Calculated properties

1. vapor-phase ligand metathesis of InH2Cl with SiH4 giving InH3 and SiH3Cl: PW6B95-D3(BJ)//ωB97X-D3(BJ) (remark: not checked against measurements) ΔH of reaction at 298 K 40.8 kJ mol⁻¹